Computed values

Crystal; Symmetry; Theory; L*; a* (CIELAB colour); Yellowness (b*); CIELAB chroma
Sn₂Ga₂Y; Cmcm; r2SCAN; 88; 1; -1; 2
Y2NiCuC; P4/mmm; r2SCAN; 73; 1; -3; 3
YLa₂Te₃; Immm; r2SCAN+rVV10; 53; 13; 19; 23
PdIr; Pmmn; r2SCAN; 91; 0.00; 2; 2
Pd₉Ti₂Y; P4/mmm; r2SCAN; 82; 4; 5; 6
Sn₂Ir₂Ca₂B; C2/m; r2SCAN; 71; 5; -4; 6
Nb2V3Mo6; C2/m; r2SCAN; 82; -1; 3; 3
Ag₃IrY₄; P4/mmm; r2SCAN; 70; 7; 7; 10
Cu₂Bi₂CaO₄Te₂; I4/mmm; r2SCAN+rVV10; 39; -1; -19; 19
PtZr₂; I4/mcm; r2SCAN; 80; 0.00; 4; 4
GaInSr₂N; P2₁/m; r2SCAN+rVV10; 69; 1; -3; 4
Zn₂Cu₄Sc; I4/mmm; r2SCAN; 82; 4; 13; 13
Sc4Co3Ni; P4/mmm; r2SCAN; 72; 1; -3; 3
Y2IrGa3; Cm; r2SCAN; 76; 3; 4; 5
GaCuNiMn; F4̄3m; r2SCAN; 71; 3; 1; 3
PtPd₂B; Pmmn; r2SCAN; 81; 0.00; 7; 7
Ga₂Nb; Pnma; r2SCAN; 77; -1; 3; 3
Ga₄RhNi₂Sr; R3̄m; r2SCAN; 76; 1; 8; 8
ZnAuPdNb; P4mm; r2SCAN; 80; 0.00; 14; 14
LaSr₂Ge₆; P6/mmm; r2SCAN; 79; -1; 4; 4
La₄CaAs₅; Immm; r2SCAN+rVV10; 59; -1; 1; 1
Pd6Te; R-3m; r2SCAN; 81; 2; 4; 4
CdCoCe; Cmcm; r2SCAN; 82; 1; 0.00; 1
Pd₃Mn; Fm3̄m; r2SCAN; 82; 1; 1; 1
Ru₂CoLa₈; C2/m; r2SCAN; 80; 2; 3; 3
TiCu4Zn3; P4/mmm; r2SCAN; 76; 1; -3; 3
Zr2AgIn5; Pbam; r2SCAN; 81; -3; 2; 4
OsTc; P6̄m2; r2SCAN; 81; 0.00; -7; 7
Ag₃SiS₄; I4̄2m; r2SCAN; 40; -4; -12; 12
SrAgZnSn2; I-4m2; r2SCAN; 77; -2; -5; 6
YSc3Ir2; Pmc21; r2SCAN; 73; 2; -1; 2
ScTi3Ni4; R-3m; r2SCAN; 72; 1; -3; 4